Relaxed structures from a DFT study of these cases:
- C on O's site with added H near the interface of amorphous Al2O3 on β-Ga2O3(-201)
- C on O's site near the interface of amorphous Al2O3 on β-Ga2O3(-201)

They can include metastable forms and reference structures, such as a clean host or a free molecule. Learned potentials proposed many of the starting structures, and made any amorphous part.

A periodic cell (Al48CGa60HO161, charge +4, net moment 1 μB), relaxed in HSE06:
271
Lattice="10.5862 0 0 0.3246 10.5813 0 0 0 25.3893" pbc="T T T"
Al 0.483 9.925 0.004
Ga 5.99 8.657 0.121
Ga 3.708 6.63 0.197
Ga 9.914 2.241 0.316
Ga 7.855 0.119 0.4
Ga 1.732 4.206 0.425
O 3.408 4.834 0.829
O 5.468 6.92 0.791
O 7.634 9.054 1.034
O 1.024 2.644 1.071
O 0.433 5.477 1.072
O 4.8 9.925 1.111
O 9.622 0.447 1.159
O 3.927 1.889 1.237
O 6.25 3.984 1.156
O 8.425 6.082 1.157
O 6.69 1.399 1.276
O 2.644 7.656 1.279
O 10.508 8.469 1.312
O 1.88 10.406 1.304
O 8.87 3.341 1.432
Ga 6.492 5.848 1.974
Ga 4.373 3.736 2.067
Ga 3.239 9.249 2.122
Ga 2.115 1.575 2.203
Ga 1.068 7.15 2.202
Ga 8.732 8 2.162
Ga 5.107 0.767 2.389
Ga 7.307 2.868 2.455
Ga 9.416 4.917 2.461
Ga 10.874 10.084 2.598
O 4.984 5.276 3.123
O 7.167 7.315 3.127
O 2.806 3.178 3.167
O 3.361 0.367 3.292
O 5.551 2.489 3.349
O 9.931 6.687 3.25
O 7.716 4.583 3.371
O 2.094 6.02 3.44
O 4.3 8.171 3.418
O 1.522 8.802 3.375
O 0.669 1.046 3.472
O 9.287 9.437 3.457
O 8.338 1.77 3.65
O 10.554 3.931 3.588
O 6.462 10.244 3.551
Ga 3.815 6.468 3.895
Ga 6.021 8.492 3.911
Ga 1.701 4.336 4.036
Ga 7.818 0.091 4.119
Ga 10.055 2.248 4.074
Ga 3.239 0.499 5.119
Ga 9.818 6.84 5.098
Ga 5.421 2.617 5.178
Ga 7.62 4.711 5.191
Ga 1.439 8.915 5.187
O 4.923 0.952 5.804
O 9.295 5.199 5.774
O 0.887 7.27 5.771
O 5.895 8.623 5.84
O 3.097 9.427 5.765
O 7.083 3.061 5.861
O 1.541 4.478 5.929
O 6.469 5.904 5.938
O 3.7 6.587 5.857
O 8.655 8.015 5.919
O 10.853 10.125 5.931
O 7.653 0.276 6.014
O 2.136 1.688 5.976
O 9.944 2.383 5.951
O 4.282 3.801 5.971
Ga 6.252 10.261 6.779
Ga 0.57 1.099 6.909
Ga 8.268 2.027 6.914
Ga 2.705 3.248 6.946
Ga 4.891 5.369 6.882
Ga 1.946 6.216 6.944
Ga 7.128 7.405 6.897
Ga 4.113 8.294 6.884
Ga 9.299 9.544 6.886
Ga 10.371 4.137 6.96
O 9.395 0.713 7.868
O 5.332 7.113 7.934
O 7.494 9.205 7.921
O 0.959 2.887 7.981
O 8.827 3.522 8.044
O 3.147 5.014 7.99
O 0.416 5.635 8.042
O 2.593 7.774 8.011
O 4.771 9.847 7.977
O 1.565 0.064 8.218
O 3.762 2.196 8.219
O 5.932 4.403 8.244
O 10.283 8.488 8.187
O 8.117 6.413 8.263
O 6.751 1.674 8.465
Ga 3.282 0.501 8.692
Ga 1.37 8.958 8.714
Ga 7.664 4.718 8.795
Ga 9.83 6.817 8.799
Ga 5.295 2.85 8.88
Ga 9.176 0.761 9.704
C 7.231 1.218 9.658
Ga 0.729 3.048 9.819
Ga 2.934 5.149 9.836
Ga 5.276 7.116 9.76
H 3.656 8.764 9.777
Ga 7.507 9.226 9.755
O 6.349 0.314 10.228
O 0.169 1.371 10.365
O 2.451 3.457 10.393
O 4.635 5.572 10.44
O 6.862 7.684 10.438
O 9.166 9.651 10.358
O 3.127 0.502 10.576
O 4.072 8.391 10.561
O 1.327 9.069 10.604
O 5.279 2.841 10.733
O 10.177 4.241 10.66
O 7.47 4.806 10.69
O 1.822 6.342 10.684
O 9.662 6.962 10.688
Ga 1.277 0.275 11.517
Ga 3.462 2.466 11.721
Ga 5.647 4.579 11.741
Ga 0.276 5.758 11.672
Ga 10.075 8.7 11.71
Ga 7.881 6.695 11.757
Ga 2.336 7.834 11.767
Ga 6.293 1.66 11.946
Ga 8.691 3.897 11.869
Ga 4.425 10.078 11.927
O 1.9 1.787 12.541
O 4.654 1.145 12.614
O 10.694 10.281 12.578
O 7.508 0.464 12.681
O 9.662 2.566 12.726
O 4.092 3.987 12.695
O 6.301 6.106 12.686
O 8.476 8.237 12.684
O 5.674 8.928 12.708
O 2.788 9.559 12.7
O 6.948 3.298 12.769
O 1.275 4.67 12.849
O 9.092 5.502 12.822
O 0.66 7.543 12.82
O 3.463 6.856 12.944
Ga 9.202 0.886 13.278
Ga 0.783 2.984 13.375
Ga 7.312 9.42 13.446
Ga 2.925 5.169 13.504
Ga 5.147 7.311 13.495
Al 2.705 9.742 14.49
Al 6.867 3.4 14.638
Al 9.108 5.583 14.67
Al 0.512 7.671 14.676
O 4.38 10.073 14.876
O 6.284 1.754 14.967
O 8.548 3.941 15.017
O 1.224 0.281 15.134
O 9.039 0.93 15.079
O 10.749 6.005 15.132
O 0.681 2.928 15.176
O 5.638 4.555 15.232
O 2.086 8.273 15.231
O 2.839 5.06 15.291
O 7.953 6.746 15.334
O 5.313 7.403 15.327
O 7.168 9.604 15.26
Al 4.688 1.078 15.352
O 9.906 8.79 15.389
O 3.45 2.308 15.549
Al 6.399 6.088 15.945
Al 7.446 0.767 16.026
Al 1.711 1.723 16.121
Al 10.514 10.385 16.103
Al 9.644 2.861 16.211
Al 4.008 3.936 16.18
Al 5.425 9.061 16.241
Al 1.367 5.222 16.509
Al 8.396 8.369 16.477
O 5.231 0.318 16.913
O 7.938 2.385 16.904
O 10.577 1.443 17.021
Al 2.21 8.39 17.086
O 10.511 4.213 17.192
O 8.622 10.276 17.223
O 3.836 9.067 17.307
O 6.906 5.307 17.418
O 1.399 6.838 17.36
O 6.689 8.253 17.389
O 2.695 4.303 17.496
O 0.872 9.53 17.48
O 2.346 1.042 17.66
O 5.117 3.51 17.686
O 9.235 7.24 17.722
Al 3.806 0.153 18.043
Al 6.986 3.407 18.09
Al 8.194 5.952 18.402
Al 0.637 0.51 18.461
Al 0.251 7.404 18.714
Al 3.867 4.142 18.777
Al 7.943 0.528 18.861
Al 10.236 4.1 18.938
O 8.474 4.246 18.944
O 6.734 1.865 19.138
Al 6.67 8.325 19.187
O 9.549 0.833 19.47
O 10.657 5.754 19.57
O 2.147 7.908 19.589
O 4.395 0.443 19.691
O 4.243 5.588 19.676
O 4.96 8.379 19.738
O 0.551 2.894 19.836
O 7.502 6.83 19.765
O 7.712 9.646 19.761
O 1.292 0.121 20.006
O 3.55 2.935 20.01
O 10.323 8.564 19.962
Al 3.653 7.193 20.131
Al 5.286 2.047 20.263
Al 2.003 3.066 20.819
Al 1.303 9.081 20.833
Al 4.427 9.727 20.845
Al 0.046 1.26 20.939
O 5.869 3.704 20.938
Al 9.087 9.403 21.015
Al 5.062 5.283 21.341
Al 0.351 5.795 21.317
Al 8 6.419 21.432
O 1.703 4.652 21.66
O 9.271 5.183 21.844
O 4.123 6.851 21.813
O 2.945 9.386 21.804
O 10.572 10.233 21.867
O 5.465 1.454 21.959
O 1.594 1.827 21.958
O 0.931 7.3 22.002
O 8.676 7.934 22.005
O 6.427 6.201 22.108
O 5.581 9.3 22.102
O 9.501 2.162 22.186
O 8.174 10.511 22.288
Al 5.645 3.113 22.742
O 4.319 4.367 22.737
Al 6.197 0.049 22.756
Al 5.505 7.62 22.837
Al 8.921 3.684 22.889
Al 9.27 0.623 23.203
Al 2.688 4.74 23.158
O 7.227 3.67 23.478
Al 3.131 9.381 23.585
Al 1.771 1.702 23.682
Al 1.016 7.338 23.735
Al 8.649 8.213 23.757
O 6.934 7.928 24.014
O 3.082 0.51 24.107
O 2.095 3.39 24.141
O 2.238 6.105 24.215
O 4.299 8.136 24.208
O 0.258 1.002 24.333
O 9.91 6.984 24.265
O 1.545 8.924 24.266
O 5.302 2.398 24.393
O 9.78 4.07 24.416
O 9.434 9.693 24.39
O 6.241 10.482 24.511
O 8.282 1.641 24.664
Al 4.524 0.96 25.126
Al 6.85 2.855 25.118
Al 9.621 5.589 25.295

A periodic cell (Al48CGa60HO161, charge +3), relaxed in HSE06:
271
Lattice="10.5862 0 0 0.3246 10.5813 0 0 0 25.3893" pbc="T T T"
Al 0.477 9.935 0.004
Ga 5.985 8.672 0.099
Ga 3.692 6.647 0.17
Ga 9.904 2.252 0.331
Ga 7.855 0.123 0.41
Ga 1.711 4.228 0.403
O 3.395 4.844 0.814
O 5.46 6.928 0.766
O 7.61 9.066 1.049
O 1.013 2.672 1.09
O 0.412 5.5 1.074
O 4.782 9.924 1.113
O 9.616 0.451 1.183
O 3.917 1.889 1.231
O 6.252 3.986 1.153
O 8.409 6.098 1.168
O 6.681 1.391 1.3
O 2.635 7.661 1.27
O 10.499 8.464 1.317
O 1.871 10.412 1.313
O 8.886 3.334 1.488
Ga 4.369 3.74 2.043
Ga 6.474 5.863 1.96
Ga 3.235 9.247 2.12
Ga 2.111 1.576 2.196
Ga 1.063 7.154 2.199
Ga 8.718 7.995 2.151
Ga 5.099 0.763 2.383
Ga 7.3 2.868 2.462
Ga 9.41 4.924 2.468
Ga 10.873 10.081 2.607
O 4.978 5.278 3.106
O 7.154 7.311 3.129
O 2.82 3.172 3.153
O 3.354 0.373 3.301
O 9.913 6.677 3.274
O 5.55 2.492 3.351
O 7.713 4.581 3.392
O 2.098 6.022 3.422
O 4.294 8.165 3.411
O 1.521 8.799 3.376
O 0.658 1.055 3.481
O 9.284 9.415 3.455
O 6.447 10.234 3.549
O 10.551 3.945 3.624
O 8.324 1.762 3.682
Ga 3.816 6.466 3.904
Ga 6.009 8.484 3.919
Ga 1.718 4.334 3.993
Ga 7.811 0.065 4.091
Ga 10.041 2.256 4.069
Ga 3.242 0.49 5.136
Ga 9.792 6.833 5.123
Ga 5.424 2.612 5.178
Ga 7.6 4.718 5.206
Ga 1.443 8.895 5.194
O 4.938 0.944 5.799
O 9.283 5.168 5.825
O 0.881 7.242 5.75
O 5.894 8.605 5.84
O 3.107 9.408 5.757
O 7.09 3.061 5.879
O 1.602 4.459 5.887
O 3.702 6.574 5.851
O 10.853 10.107 5.917
O 7.646 0.232 5.983
O 2.124 1.685 5.987
O 9.903 2.431 5.98
O 4.292 3.793 5.972
O 6.463 5.897 5.981
O 8.644 8 5.97
Ga 8.231 1.893 6.802
Ga 10.539 4.138 6.806
Ga 6.248 10.23 6.78
Ga 0.591 1.05 6.94
Ga 4.873 5.367 6.922
Ga 1.962 6.224 6.942
Ga 4.107 8.294 6.924
Ga 9.32 9.503 6.949
Ga 2.755 3.216 6.978
Ga 7.093 7.421 6.959
O 9.426 0.67 7.824
O 0.91 2.897 7.978
O 3.129 4.993 7.979
O 0.393 5.599 7.992
O 5.315 7.113 7.965
O 2.573 7.739 7.973
O 7.469 9.25 7.971
O 4.78 9.852 7.963
O 1.604 0.018 8.213
O 3.795 2.132 8.21
O 8.148 6.375 8.22
O 10.325 8.47 8.218
O 5.871 4.355 8.266
O 6.902 1.684 8.481
O 8.52 3.268 8.485
Ga 3.296 0.448 8.779
Ga 9.844 6.8 8.81
Ga 1.429 8.924 8.782
Ga 5.347 2.727 8.883
Ga 7.508 4.842 8.894
C 7.928 2.255 9.306
Ga 9.277 0.845 9.694
Ga 2.961 5.189 9.847
Ga 5.143 7.289 9.828
Ga 7.304 9.443 9.848
Ga 0.733 3.1 9.851
H 7.444 2.746 10.153
O 0.299 1.379 10.35
O 2.462 3.499 10.365
O 4.658 5.617 10.423
O 6.84 7.737 10.38
O 9.026 9.838 10.361
O 3.119 0.663 10.628
O 1.813 6.386 10.639
O 3.971 8.47 10.592
O 1.24 9.114 10.626
O 5.827 0.064 10.664
O 5.3 2.799 10.739
O 10.166 4.291 10.679
O 9.649 7.014 10.664
O 7.453 4.914 10.75
Ga 1.323 0.305 11.607
Ga 10.067 8.78 11.648
Ga 4.578 9.978 11.638
Ga 3.432 2.471 11.688
Ga 0.279 5.854 11.701
Ga 7.834 6.758 11.722
Ga 2.432 7.907 11.682
Ga 5.639 4.606 11.76
Ga 6.217 1.536 11.926
Ga 8.691 3.952 11.931
O 1.9 1.853 12.595
O 8.494 8.271 12.633
O 10.672 10.332 12.588
O 7.519 0.499 12.744
O 9.666 2.587 12.724
O 6.947 3.289 12.733
O 4.074 4.005 12.661
O 6.293 6.133 12.702
O 2.841 9.638 12.663
O 4.597 1.213 12.805
O 1.268 4.713 12.844
O 9.095 5.553 12.838
O 0.662 7.577 12.785
O 5.665 8.946 12.82
O 3.446 6.872 12.94
Ga 9.204 0.926 13.359
Ga 0.765 3.04 13.386
Ga 7.334 9.415 13.436
Ga 2.922 5.197 13.494
Ga 5.123 7.326 13.506
Al 2.741 9.762 14.447
Al 4.601 1.218 14.639
Al 6.877 3.402 14.611
Al 0.533 7.695 14.628
Al 9.122 5.58 14.681
O 6.261 1.769 14.941
O 4.397 10.146 14.934
O 8.554 3.929 15.007
O 1.248 0.29 15.121
O 10.766 6.027 15.125
O 9.045 1.007 15.166
O 0.673 2.927 15.188
O 5.651 4.564 15.212
O 2.13 8.274 15.174
O 2.849 5.077 15.284
O 7.972 6.743 15.334
O 5.302 7.409 15.331
O 7.226 9.55 15.253
O 3.467 2.348 15.392
O 9.938 8.801 15.4
Al 1.788 1.743 16.027
Al 6.403 6.117 15.952
Al 7.252 0.726 16.137
Al 4.024 3.932 16.139
Al 9.612 2.785 16.206
Al 5.513 9.09 16.192
Al 10.465 10.397 16.174
Al 1.351 5.212 16.486
Al 8.424 8.338 16.46
O 7.901 2.369 16.942
O 5.557 0.203 17
Al 2.301 8.362 16.999
O 0.064 1.422 17.11
O 10.467 4.208 17.172
O 8.662 10.272 17.25
O 1.466 6.831 17.349
O 6.716 8.136 17.347
O 3.914 9.088 17.271
O 6.919 5.281 17.396
O 0.996 9.518 17.439
O 2.64 4.231 17.453
O 2.548 1.067 17.55
O 5.076 3.547 17.666
O 9.279 7.219 17.708
Al 4.038 0.178 17.925
Al 6.954 3.429 18.081
Al 1.022 0.471 18.3
Al 8.206 5.949 18.375
Al 3.804 4.137 18.748
Al 0.3 7.419 18.708
Al 7.77 0.505 18.878
Al 10.204 4.101 18.913
O 8.452 4.249 18.959
O 6.627 1.908 19.128
Al 6.605 8.26 19.135
O 10.669 5.746 19.552
O 2.094 7.914 19.609
O 4.363 0.45 19.661
O 4.166 5.577 19.676
O 7.468 6.798 19.728
O 4.907 8.342 19.72
O 7.53 9.613 19.737
O 0.452 2.861 19.838
O 9.135 0.673 19.908
O 10.295 8.586 19.927
O 1.152 0.175 19.957
O 3.48 2.936 19.994
Al 3.591 7.185 20.135
Al 5.216 2.065 20.265
Al 1.927 3.054 20.802
Al 1.231 9.106 20.837
Al 4.407 9.719 20.793
Al 10.522 1.264 20.915
O 5.808 3.715 20.949
Al 9.061 9.581 20.886
Al 5.025 5.297 21.337
Al 0.317 5.807 21.301
Al 7.982 6.476 21.4
O 1.655 4.644 21.651
O 9.239 5.219 21.845
O 4.083 6.856 21.814
O 2.909 9.417 21.756
O 1.558 1.816 21.942
O 8.656 8.007 21.921
O 10.601 10.225 21.93
O 5.421 1.466 21.96
O 0.91 7.302 21.994
O 6.404 6.23 22.079
O 5.523 9.319 22.095
O 9.493 2.191 22.25
O 8.149 10.512 22.344
Al 6.161 0.057 22.745
Al 5.61 3.127 22.738
O 4.291 4.394 22.755
Al 5.484 7.636 22.815
Al 8.894 3.72 22.898
Al 2.648 4.746 23.139
Al 9.268 0.629 23.211
O 7.195 3.681 23.476
Al 3.112 9.392 23.54
Al 1.74 1.705 23.657
Al 0.986 7.356 23.72
Al 8.633 8.29 23.659
O 6.926 7.964 23.982
O 3.055 0.516 24.092
O 2.06 3.394 24.13
O 2.193 6.104 24.213
O 9.873 7.033 24.242
O 4.272 8.14 24.191
O 1.537 8.934 24.261
O 0.246 1.019 24.365
O 5.276 2.408 24.396
O 9.736 4.115 24.436
O 9.42 9.718 24.417
O 6.203 10.491 24.507
O 8.266 1.668 24.704
Al 4.493 0.964 25.112
Al 6.829 2.861 25.104
Al 9.601 5.647 25.285

A periodic cell (Al48CGa60HO161, charge +2, net moment 1 μB), relaxed in HSE06:
271
Lattice="10.5862 0 0 0.3246 10.5813 0 0 0 25.3893" pbc="T T T"
Al 0.472 9.945 0.012
Ga 5.98 8.687 0.103
Ga 3.684 6.66 0.186
Ga 9.893 2.264 0.335
Ga 7.85 0.142 0.418
Ga 1.7 4.241 0.416
O 3.385 4.859 0.814
O 5.454 6.945 0.768
O 7.606 9.084 1.043
O 1.003 2.68 1.079
O 0.406 5.52 1.065
O 4.778 9.947 1.114
O 9.609 0.47 1.179
O 3.903 1.909 1.239
O 6.229 4.006 1.156
O 8.399 6.115 1.162
O 6.667 1.417 1.286
O 2.625 7.682 1.277
O 10.493 8.495 1.318
O 1.866 10.429 1.311
O 8.851 3.366 1.448
Ga 6.467 5.878 1.972
Ga 4.35 3.762 2.063
Ga 3.225 9.271 2.133
Ga 2.099 1.602 2.21
Ga 1.052 7.176 2.214
Ga 8.711 8.025 2.164
Ga 5.092 0.786 2.398
Ga 7.288 2.891 2.467
Ga 9.392 4.944 2.469
Ga 10.86 10.105 2.614
O 4.961 5.305 3.107
O 7.145 7.338 3.126
O 2.79 3.208 3.162
O 3.35 0.39 3.304
O 9.906 6.717 3.253
O 5.533 2.514 3.351
O 7.692 4.606 3.382
O 2.084 6.037 3.43
O 4.293 8.185 3.409
O 1.509 8.826 3.386
O 0.654 1.073 3.471
O 9.267 9.457 3.463
O 10.543 3.949 3.578
O 6.456 10.261 3.555
O 8.328 1.782 3.65
Ga 3.8 6.489 3.916
Ga 6.007 8.512 3.929
Ga 1.684 4.359 4.045
Ga 10.041 2.271 4.088
Ga 7.808 0.11 4.151
Ga 3.241 0.509 5.143
Ga 9.781 6.886 5.111
Ga 5.414 2.637 5.187
Ga 7.605 4.735 5.213
Ga 1.427 8.933 5.21
O 9.294 5.221 5.743
O 0.871 7.277 5.744
O 4.936 0.963 5.792
O 5.894 8.635 5.843
O 3.103 9.425 5.751
O 7.082 3.068 5.855
O 1.532 4.484 5.928
O 3.692 6.592 5.85
O 10.84 10.146 5.938
O 7.646 0.309 6.038
O 2.128 1.704 5.975
O 9.945 2.394 5.956
O 4.272 3.82 5.969
O 6.46 5.927 5.964
O 8.636 8.06 5.96
Ga 6.25 10.263 6.788
Ga 0.581 1.101 6.94
Ga 8.281 2.046 6.927
Ga 4.877 5.389 6.915
Ga 1.927 6.225 6.938
Ga 4.094 8.311 6.929
Ga 2.707 3.252 6.969
Ga 10.364 4.165 6.961
Ga 7.098 7.443 6.951
Ga 9.296 9.57 6.961
O 9.405 0.724 7.892
O 4.768 9.876 7.949
O 0.949 2.895 7.99
O 8.806 3.596 7.986
O 3.135 5.008 7.985
O 0.396 5.663 8.021
O 5.301 7.129 7.957
O 2.558 7.755 7.962
O 7.462 9.274 7.981
O 1.6 0.049 8.212
O 3.793 2.164 8.194
O 5.929 4.388 8.237
O 8.13 6.448 8.236
O 10.319 8.523 8.213
O 6.868 1.739 8.626
Ga 3.298 0.481 8.767
Ga 7.645 4.782 8.787
Ga 9.83 6.86 8.804
Ga 1.43 8.952 8.773
Ga 5.304 2.827 8.887
Ga 9.255 0.771 9.757
C 7.641 1.866 9.753
Ga 0.735 3.05 9.846
Ga 2.945 5.16 9.845
Ga 5.144 7.24 9.82
Ga 7.315 9.377 9.854
H 7.523 2.844 10.212
O 0.272 1.347 10.383
O 2.451 3.474 10.387
O 4.648 5.574 10.419
O 6.83 7.69 10.394
O 9.046 9.718 10.373
O 3.111 0.637 10.623
O 3.974 8.418 10.6
O 1.254 9.091 10.629
O 6.117 10.547 10.637
O 5.232 2.805 10.733
O 10.178 4.244 10.677
O 7.489 4.872 10.681
O 1.815 6.353 10.657
O 9.658 6.977 10.672
Ga 1.327 0.27 11.609
Ga 4.573 9.937 11.631
Ga 3.447 2.441 11.693
Ga 5.639 4.561 11.742
Ga 0.281 5.805 11.687
Ga 7.846 6.705 11.696
Ga 2.439 7.874 11.676
Ga 10.073 8.728 11.675
Ga 6.276 1.476 11.774
Ga 8.692 3.915 11.9
O 1.916 1.814 12.609
O 10.674 10.296 12.601
O 7.512 0.457 12.747
O 9.661 2.557 12.734
O 6.955 3.273 12.703
O 4.08 3.976 12.686
O 6.303 6.082 12.685
O 8.491 8.211 12.653
O 2.851 9.609 12.666
O 4.654 1.186 12.76
O 9.102 5.507 12.831
O 0.67 7.546 12.793
O 5.659 8.907 12.829
O 1.263 4.682 12.855
O 3.447 6.842 12.949
Ga 9.193 0.892 13.352
Ga 0.765 3.003 13.378
Ga 7.331 9.375 13.426
Ga 2.922 5.166 13.492
Ga 5.136 7.277 13.491
Al 2.761 9.739 14.447
Al 4.626 1.21 14.583
Al 6.878 3.384 14.562
Al 0.544 7.668 14.627
Al 9.129 5.546 14.671
O 4.417 10.145 14.931
O 6.276 1.758 14.952
O 8.549 3.898 15.018
O 1.263 0.26 15.126
O 0.184 6.002 15.13
O 9.052 0.984 15.166
O 0.682 2.899 15.187
O 5.661 4.541 15.204
O 2.143 8.251 15.174
O 7.237 9.523 15.25
O 2.855 5.057 15.287
O 7.986 6.711 15.336
O 5.318 7.383 15.322
O 3.486 2.324 15.374
O 9.954 8.776 15.402
Al 6.414 6.088 15.943
Al 1.807 1.719 16.014
Al 7.268 0.703 16.128
Al 4.035 3.907 16.129
Al 9.622 2.756 16.207
Al 5.532 9.072 16.181
Al 10.474 10.373 16.174
Al 1.358 5.191 16.483
Al 8.434 8.319 16.454
O 5.589 0.171 17.019
O 7.93 2.323 16.983
Al 2.314 8.341 16.994
O 0.078 1.395 17.109
O 10.476 4.186 17.172
O 8.681 10.242 17.243
O 6.726 8.114 17.345
O 3.927 9.07 17.261
O 6.921 5.263 17.398
O 1.478 6.812 17.352
O 1.008 9.492 17.444
O 2.565 1.047 17.544
O 2.646 4.207 17.451
O 5.081 3.533 17.664
O 9.287 7.205 17.71
Al 4.058 0.161 17.919
Al 6.963 3.414 18.081
Al 1.039 0.452 18.294
Al 8.202 5.944 18.375
Al 3.81 4.129 18.744
Al 0.307 7.417 18.705
Al 7.775 0.511 18.858
Al 10.209 4.1 18.913
O 8.457 4.247 18.962
O 6.625 1.907 19.139
Al 6.611 8.262 19.129
O 10.679 5.743 19.553
O 2.098 7.912 19.612
O 4.363 0.447 19.659
O 4.169 5.572 19.673
O 7.468 6.798 19.728
O 4.91 8.343 19.715
O 7.535 9.616 19.725
O 0.455 2.864 19.844
O 9.135 0.676 19.901
O 10.297 8.585 19.925
O 1.154 0.174 19.956
O 3.481 2.936 19.998
Al 3.596 7.182 20.13
Al 5.215 2.065 20.271
Al 1.929 3.059 20.809
Al 1.229 9.105 20.841
Al 4.407 9.717 20.793
Al 10.52 1.268 20.912
Al 9.059 9.589 20.881
O 5.808 3.716 20.956
Al 5.026 5.298 21.34
Al 0.317 5.811 21.303
Al 7.981 6.485 21.402
O 1.657 4.651 21.655
O 9.235 5.226 21.841
O 4.085 6.859 21.809
O 2.909 9.422 21.759
O 1.558 1.821 21.948
O 8.651 8.017 21.921
O 10.597 10.231 21.925
O 5.414 1.47 21.965
O 0.906 7.309 21.994
O 6.403 6.236 22.08
O 5.529 9.321 22.088
O 9.488 2.198 22.244
O 8.145 10.522 22.338
Al 6.157 0.062 22.748
Al 5.606 3.13 22.748
O 4.288 4.399 22.757
Al 5.482 7.643 22.819
Al 8.889 3.726 22.899
Al 2.646 4.756 23.149
Al 9.263 0.638 23.214
O 7.191 3.69 23.483
Al 3.106 9.405 23.546
Al 1.735 1.717 23.667
Al 0.981 7.366 23.723
Al 8.629 8.3 23.662
O 6.921 7.973 23.983
O 3.051 0.528 24.097
O 2.056 3.406 24.136
O 2.194 6.122 24.209
O 9.868 7.043 24.239
O 4.268 8.153 24.188
O 1.531 8.945 24.26
O 0.239 1.028 24.361
O 5.272 2.414 24.402
O 9.74 4.132 24.422
O 9.417 9.727 24.414
O 6.192 10.497 24.505
O 8.261 1.673 24.694
Al 4.487 0.972 25.128
Al 6.823 2.871 25.123
Al 9.591 5.656 25.287
